Simulation summary

crystal	symmetry	case	theory	remark	E_form [eV]
ordered Ge0.25Si0.75	R3, No. 146	neutral native Ge interstitial (Ge_i), Si-rich limit, 24-atom supercell	DFT-PBE	-	2.85
Zr2Ge2PCl	P4mm, No. 99	neutral Cl antisite on the P site (ClP), 24-atom cell, μ_i = μ_i(pure element)	PET-MAD-S 1.6 (machine-learned potential)	-	-0.85
ordered Sn0.5Ge0.5O2	Pnc2, No. 30	neutral missing Sn atom (VSn), 24-atom cell, μ_i = μ_i(pure element)	PBE+D3	doubtful: it includes the strain energy of another functional's geometry	10.06
ordered Mg0.625Hg0.375	P63/mcm, No. 193	neutral missing Hg atom (VHg), Hg-rich limit, 32-atom supercell	DFT-r2SCAN	-	1.16